Rh2Co3Ni (space group #12) (uniaxial strain ∥ [001]: +1%) was studied in HSE06, where its V/N equals 12.9 Å^3/atom.